First-principles data

WSeTe, sheet by HSE06@PBE (remark: doubtful) → VBM depth below vacuum 4.75 eV